Crystal & Space group & System & Functional & Remark & Magnetic moment per atom [Bohr magnetons per atom] \\
\hline
MnNi$_6$In & P4/mmm, no. 123 & - & MS2 & - & 0.8 \\
CoNi$_5$Cu$_4$ & P4/mmm, no. 123 & uniaxial strain ε = -2.4% along [100] & r2SCAN & - & 0.4 \\
MoSbF6 & P-3 & - & HSE06 & not the ground state; doubtful: the cells may be in different spin or electronic states, so their differences needn't come from the stated change & 0.3 \\
BaV$_2$HfO$_6$ & P4/mmm, no. 123 & - & PBEsol & - & 0.4 \\